First-principles data

PBEsol on HSE06 geometries predicts that interstitial Ti (Ti<sub>i</sub>) in GaN (gallium nitride) (charge +1, spin 3/2, about C3v symmetry, nucleus: Ga with 4 N at 1.92 to 2.04 Å and 1 Ti at 2.56 Å, 2.56 Å from the atom with the most spin, mean of 3 alike) (remark: the ground state is unsure; the isotropic part lacks core polarization) has a Fermi contact term for ⁶⁹Ga of 4.62 MHz and a dipolar hyperfine coupling T(⁶⁹Ga) (A∥ = A<sub>iso</sub> + 2T) of 2.80 MHz.

HSE06 predicts that a Zn substitutional on Ga (ZnGa) in β-Ga<sub>2</sub>O<sub>3</sub> (#12) (charge 0, spin 1/2, on the Ga site with 4 O at a mean 1.84 Å, about Cs symmetry, nucleus: Ga with 4 O at 1.83 to 1.87 Å, 4.43 Å from the atom with the most spin, mean of 2 alike) (remark: the isotropic part lacks core polarization) has a Fermi contact term for ⁶⁹Ga of -3.19 MHz and a dipolar hyperfine coupling T(⁶⁹Ga) (A∥ = A<sub>iso</sub> + 2T) of 0.76 MHz.

r²SCAN on HSE06 geometries gives interstitial H (H<sub>i</sub>) in GaAs (gallium arsenide) (charge 0, spin 1/2, about C3v symmetry, nucleus: Ga with 4 As at 2.43 to 2.46 Å, 6.8 Å from the atom with the most spin, mean of 3 alike) (remark: this charge is never the stable one; the isotropic part lacks core polarization; in a test radical the isotropic part was over 25% off the all-electron value) a Fermi contact term for ⁶⁹Ga of 69.6 MHz and a dipolar hyperfine coupling T(⁶⁹Ga) (A∥ = A<sub>iso</sub> + 2T) of 2.12 MHz.

DD-PBE0 on HSE06 geometries predicts that a missing In atom (VIn) in InGaZnO<sub>4</sub> (indium gallium zinc oxide) (#10) (Ga and Zn ordered in rows, charge -1, spin 1, on the In site with 6 O at a mean 2.19 Å, about C2h symmetry, nucleus: Ga with 5 O at 1.87 to 2.17 Å, 4.8 Å from the atom with the most spin, mean of 4 alike) (remark: this charge is never the stable one; the isotropic part lacks core polarization) has a Fermi contact term for ⁶⁹Ga of -1.47 MHz and a dipolar hyperfine coupling T(⁶⁹Ga) (A∥ = A<sub>iso</sub> + 2T) of 0.11 MHz.